Calculated properties

| compound | case | theory | remark | Si-29 contact hyperfine constant [MHz] | ²⁹Si dipolar hyperfine coupling T (A∥ = a_iso + 2T) [MHz] |
|---|---|---|---|---|---|
| c-Si | Zn–Zn complex (Zn_Si–Zn_Si), charge 0, spin 1, about D3d symmetry, nucleus: Si with 4 Si at 2.36 Å, 3.83 Å from the atom with the most spin, mean of 6 alike | DFT-HSE06 | the ground state is unsure; probably depends on the cell's size; the isotropic part lacks core polarization | -1.80 | -1.17 |